compound & system & method & remark & number of contacts from film O to electrode Al, normalized by interface area [per nm²] & min. contact length (film O to electrode Al) [angstrom] & interatomic distance averaged over O(film)···Al(electrode) contacts [angstrom] & number of contacts from film Nb to electrode Al, normalized by interface area [per nm²] & min. contact length (film Nb to electrode Al) [angstrom] & interatomic distance averaged over Nb(film)···Al(electrode) contacts [angstrom] \\
\hline
a shorted capacitor of tetragonal (P4mm) KNbO3 (001) between Al(001) electrodes & 16 cation planes thick, ending in NbO2 below and KO above, fcc Al strained to fit the film, abrupt single-domain model, polarized toward the top interface, at the interface that the polarization points away from & r²SCAN+rVV10 & not checked against measurements; an electrode reconstructed & 12.7 & 1.94 & 1.98 & 25.4 & 2.99 & 3.00 \\